According to optB88-vdW//r2SCAN+rVV10, tricarbonyl(trimethylenemethane)ruthenium adsorbed on a full inhibitor layer of HCOOH (bound by HCOOH + OH* → CHO2* + H2O; 1.4 per nm²), less one molecule per cell, on methylated amorphous SiO<sub>2</sub> with 2.8 Si-CH<sub>3</sub>/nm² and 1.4 OH/nm² (model of SiOCH) (supercell area of 1.45 nm²) (remark: not checked against measurements; one patch of a glass that a learned potential made; the slab may have a lower form) has an adsorption energy of the intact molecule, negative when bound of -0.67 eV.